Calculated properties

Task: estimate the r²SCAN result for AgMg₂InSe₄ (space group Pmn2₁) (temperature: 300).
Answer: phonon thermal conductivity κph in the direction where it is highest, from the Boltzmann equation with r2SCAN at 300 K 2.15 W/(m·K), direction-averaged phonon thermal conductivity of the isotopically pure crystal at 300 K from the Boltzmann transport equation with r2SCAN 1.97 W/(m·K), four-phonon scattering rate of heat-carrying phonons normalized to their total rate at 300 K (Boltzmann equation, r2SCAN functional) 23.7 %, phonon mean-free-path at a normalised accumulated thermal conductivity of 0.5 at 300 K (Peierls–Boltzmann equation, r²SCAN) 82.6 nm, lattice thermal conductivity along the a axis at 300 K from the Boltzmann transport equation with r2SCAN 2.00 W/(m·K) and b-axis κl at T = 300 K obtained by solving the BTE with the r²SCAN functional 1.69 W/(m·K)

Q: What does r²SCAN+rVV10 give for scheelite-type CaWO₄?
A: The max. AOFM for longitudinal acoustic waves is 5.08 10⁻¹⁵ s³/kg, the maximum n⁷p²/(ρv) for Brillouin scattering is 170 10⁻⁹ m² s/kg, the orientation-averaged dn/dp is 7.93 10⁻³ per GPa and the maximum stress-optic constant C is 13.87 per TPa.

Q: What does r²SCAN give for Zr₄Zn₂O (space group P4/mmm) (spin-orbit: if heavy)?
A: The phonon-limited resistivity at 300 K along the most conductive direction (r2SCAN, with any spin-orbit correction) is 40.80 uOhm cm, the resistivity anisotropy ρ_max/ρ_min (r2SCAN, with any spin-orbit correction) is 2.60, the Ziman resistivity ρe-ph at T = 77 K (r²SCAN plus SOC correction, if any) is 9.06 uOhm cm, the temperature coefficient of the phonon-limited resistivity at 300 K (r2SCAN, with any spin-orbit correction) is 0.360 % per K, the electron Drude lifetime τD at T = 300 K from r2SCAN, with spin–orbit correction if any is 8.7 fs and the ħω_p (r2SCAN, incl. any SOC correction) is 3.31 eV.

Q: What does r²SCAN+rVV10 give for InAsTe₃ (space group P2₁/m)?
A: The G-modulus is 17 GPa and the modulus of elasticity in tension is 43 GPa.

Q: What does r²SCAN+U give for jimboite (Mn₃(BO₃)₂)?
A: The r2SCAN+U BTE phonon MFP at 50% thermal conductivity accumulation at 300 K is 19.9 nm and the relative weight of four-phonon processes in the scattering of heat-conducting phonons at 300 K (r2SCAN+U Boltzmann transport) is 6.1 %.

Q: What does r²SCAN+rVV10, harmonic give for InSbTe₃ (space group R3m)?
A: The lowest cell-doubling phonon frequency (r2SCAN, negative if imaginary) is 16 cm-1, the r2SCAN maximum zone-center phonon frequency without the nonanalytic correction is 169 cm-1, the lowest Γ-point optical phonon frequency (r2SCAN, negative if imaginary) is 37 cm-1, the r²SCAN mean phonon frequency is 91 cm-1, the ZPVE (r²SCAN) is 16.9 meV per atom and the upper bound over lower bound of the lowest forbidden phonon frequency range (DFT-r2SCAN, 1 if there is none) is 1.

Q: What does r²SCAN+U, with HSE06's ε∞ give for KBaGdMo3O12 (space group Cc)?
A: The g33,max is 26.8 mV m/N, the max. k_t² is 0.4 %, the maximum thickness-shear electromechanical coupling coefficient k² is 0.4 % and the maximum energy harvesting figure of merit e31,f²/ε is 0.2 GPa.

Q: What does r²SCAN give for Ga5As3Te3 (space group Cm)?
A: The density is 5.45 g cm⁻³, the decomposition energy (negative if stable) is 29 meV per atom and the cohesive energy is 3.09 eV atom⁻¹.

Q: What does r²SCAN+rVV10 give for ilmenite-type CaSnO₃?
A: The lattice thermal conductivity along the a axis at 300 K from the Boltzmann transport equation with r2SCAN is 14.62 W/(m·K), the b-axis κl at T = 300 K obtained by solving the BTE with the r²SCAN functional is 14.62 W/(m·K), the c-axis lattice thermal conductivity at 300 K from the Boltzmann transport equation with r2SCAN is 10.16 W/(m·K), the phonon mean-free-path at a normalised accumulated thermal conductivity of 0.5 at 300 K (Peierls–Boltzmann equation, r²SCAN) is 80.2 nm, the direction-averaged phonon thermal conductivity of the isotopically pure crystal at 300 K from the Boltzmann transport equation with r2SCAN is 13.34 W/(m·K) and the four-phonon scattering rate of heat-carrying phonons normalized to their total rate at 300 K (Boltzmann equation, r2SCAN functional) is 3.1 %.
When CaSnO3 (Pnma) is measured, the thermal conductivity is 0.03 W/(cm K), or 3 W/(m K) (337.4 K, specimen density 5.08 g/cm3, 0.57% water absorption, second run) and the thermal conductivity is 0.0327 W/(cm K) (ceramic, 318.7 K, sample density 5.08 g/cm3, water absorption 0.57%, longitudinal heat flow).

Task: estimate the r²SCAN result for CuSi₂P₃ (space group Cc).
Answer: lattice thermal conductivity along the a axis at 300 K from the Boltzmann transport equation with r2SCAN 26.05 W/(m·K), b-axis κl at T = 300 K obtained by solving the BTE with the r²SCAN functional 22.62 W/(m·K), c-axis lattice thermal conductivity at 300 K from the Boltzmann transport equation with r2SCAN 24.69 W/(m·K), phonon mean-free-path at a normalised accumulated thermal conductivity of 0.5 at 300 K (Peierls–Boltzmann equation, r²SCAN) 512.6 nm, direction-averaged phonon thermal conductivity of the isotopically pure crystal at 300 K from the Boltzmann transport equation with r2SCAN 24.84 W/(m·K) and four-phonon scattering rate of heat-carrying phonons normalized to their total rate at 300 K (Boltzmann equation, r2SCAN functional) 4.7 %

Q: What does r²SCAN give for ZrRhP (space group Pnma)?
A: The formation energy per atom is -1.4 eV atom⁻¹.

Task: estimate the r²SCAN+U result for Mg2CoNb2O8 (space group C2/c).
Answer: bulk modulus K 153 GPa

Task: estimate the strained cells' stresses (r²SCAN+rVV10) result for HgCd2Te3 (space group Cmc21).
Answer: longitudinal elastic constant cl (input to AMSET) 60 GPa

Task: estimate the r²SCAN0 result for GaSiO₃ (space group P3̄1m).
Answer: ion-clamped dielectric constant 3.09, frequency of the lowest-lying optic mode at the zone centre 198 cm-1 and frequency of the highest optical mode at the Γ point (LO–TO splitting included) 983 cm-1

Q: What does Boltzmann equation in PET-MAD, on a structure that the potential relaxed and DFT didn't give for CuGaTe2 (space group I-42d) (temperature: 300)?
A: The average lattice thermal conductivity at 300 K from the Boltzmann transport equation with a machine-learned potential is 12.16 W/(m·K), the κph at 300 K along the most thermally conductive direction, from the BTE using a machine learning potential (MLP) is 12.17 W/(m·K), the smallest principal value of the MLIP-based BTE lattice thermal conductivity tensor at 300 K is 12.14 W/(m·K), the κL,max/κL,min at 300 K (MLIP, BTE) is 1.00, the average isotopically pure lattice thermal conductivity at 300 K (BTE, machine-learning potential) is 12.42 W/(m·K) and the MLIP-BTE average phonon linewidth normalized by frequency at 300 K is 0.96 %.
Experimentally, it has a thermal conductivity of 0.064 W/(cm K) (chalcopyrite).

Q: What does HSE06 give for chalcopyrite CdGeAs₂?
A: The theoretical electronic band gap is 0.4 eV.
When it is measured, the band gap is 0.54 eV (298 K).

Q: What does r²SCAN0, of the electrons alone, at long wavelengths give for CaAl4O7 (space group C2/c)?
A: The birefringence magnitude is 0.031 and the refractive index n is 1.592.
When it is measured, the size of the birefringence is 0.035 (monoclinic, single crystal, at 589 nm) and the refractive index is 1.64 (single crystal, approximate, 0.4% Nd).

Task: estimate the r²SCAN result for SrZrP₂ (space group R3̄m).
Answer: net magnetic moment μ 0.0 μ_B/atom

Q: What does G0W0@r²SCAN give for Co₂AsTe₂ (space group P6₃/mmc)?
A: The G0W0 electron lifetime at 2 eV is 4.5 fs, the G0W0 electron inelastic mean free path at 2 eV is 1.8 nm, the G0W0 electron inelastic mean free path at 5 eV is 2.3 nm, the G0W0 hole lifetime at 2 eV is 3.1 fs and the hole IMFP at 2 eV (G0W0) is 0.7 nm.

Q: What does r²SCAN give for Ag2MgGeO4 (space group I-4)?
A: The ion-clamped dielectric constant is 4.13, the frequency of the lowest-lying optic mode at the zone centre is 45 cm-1, the frequency of the highest optical mode at the Γ point (LO–TO splitting included) is 786 cm-1 and the reciprocal effective permittivity for polarons (1/ε∞ − 1/ε0) is 0.13932.

Task: estimate the r²SCAN+rVV10 result for ordered Hg₀.₂₅Zn₀.₇₅Te (space group P4̄3m).
Answer: G-modulus 21 GPa and modulus of elasticity in tension 55 GPa

Q: What does r²SCAN, harmonic give for Zn₂InGaO₅ (space group P6₃/mmc)?
A: The 1D u_rms(In) at 298 K (r2SCAN) is 0.0677 angstrom.

Q: What does r²SCAN give for YPd₄ (space group P4/m)?
A: The G-modulus is 50 GPa and the modulus of elasticity in tension is 134 GPa.

Q: What does Boltzmann equation in r²SCAN+U give for Li2NiO2 (space group P-3m1) (remark: without scattering by spins)?
A: The ratio of maximum to minimum directional lattice thermal conductivity at 300 K from the Boltzmann transport equation with r2SCAN+U is 1.48, the smallest principal value of the lattice thermal conductivity tensor at 300 K from the Boltzmann transport equation with r²SCAN+U is 9.46 W/(m·K), the r2SCAN+U BTE lattice thermal conductivity κ_lat at 300 K, averaged over x, y and z is 12.47 W/(m·K) and the average κ_lat (r2SCAN+U, 300 K, grain size 50 nm) is 7.2 W/(m·K).

Task: estimate the r²SCAN result for the (110) surface of TaNi4Al3 (space group Im-3m) (no spin).
Answer: surface energy σ 1.8 J/m²

Q: What does r²SCAN give for a hcp Ag(0001) slab?
A: The WF is 4.4 eV.
When Ag (Fm-3m) is measured, the work function is 4.74 eV.

Task: estimate the r²SCAN result for PdAuTe₄ (space group P3̄m1).
Answer: root mean square Fermi velocity 8.18 10⁵ m/s, a-axis plasma energy ħω_p 6.56 eV, plasma energy along the b direction 6.56 eV and ωp,c 6.92 eV

Q: What does r²SCANh give for Pb3SnTe4 (space group Cmmm)?
A: The net magnetic moment μ is 0.0 μ_B/atom.

Task: estimate the r²SCAN result for a Ba₂CdAs₂(011) slab (space group Cmc2₁).
Answer: surface energy σ 0.6 J/m²

Q: What does Boltzmann equation in r²SCAN give for Sc₃GaO₆ (space group R3̄)?
A: The relative coherence contribution to the lattice thermal conductivity at 300 K (BTE, r2SCAN) is 6.36 %, the κL,max/κL,min at 300 K (r2SCAN, BTE) is 1.09, the smallest eigenvalue of the κL tensor at 300 K (r2SCAN-BTE) is 12.03 W/(m·K), the ⟨Γ/ω⟩ (phonon BTE, r2SCAN, 300 K) is 1.53 % and the r2SCAN BTE lattice thermal conductivity at 300 K, averaged over x, y and z is 12.73 W/(m·K).

Q: What does HSE06 give for Sr3Ta6Si4O26 (space group P-62m) (temperature: 300)?
A: The κL,c (300 K, BTE, HSE06) is 2.07 W/(m·K).

Q: What does r²SCAN give for Pd₇Cu (space group Fm3̄m) (remark: the magnetic order is undecided)?
A: The net magnetic moment μ is 0.2 μ_B/atom.